Sc$_4$N$_2$S$_3$ in Pnna
functional: r²SCAN
electronic permittivity by r2SCAN: 7.16

Cs3AuSn2O3 in P-3m1
functional: r²SCAN
electronic permittivity by r2SCAN: 4.54